Compound & Symmetry & Case & Functional & Result \\
\hline
cubic Ge & Fd-3m & one-dimensional strain normal to (100), laterally clamped & r2SCAN & in-plane normal stress along [010] at maximum stress (tension positive) 3.77 GPa; in-plane normal stress component orthogonal to [010] at the stress maximum (positive if tensile) 3.77 GPa; shortest Ge–Ge bond length at peak stress among bonds present in the unstrained crystal 2.73 Å; longest Ge–Ge bond length at peak stress (bonds as defined in the unstrained crystal) 2.73 Å \\
hexagonal N4Si3 & P63/m & β-Si3N4 structure, uniaxial strain perpendicular to (11-20), in-plane lattice parameters fixed & r2SCAN & in-plane normal stress along [0001] at maximum stress (tension positive) 8.86 GPa; in-plane normal stress component orthogonal to [0001] at the stress maximum (positive if tensile) 18.7 GPa; d_min(Si–N) at peak stress (neighbor pairs of the unstrained lattice) 1.75 Å; longest Si-N distance at maximum stress among pairs that are neighbours in the undeformed lattice 2.04 Å \\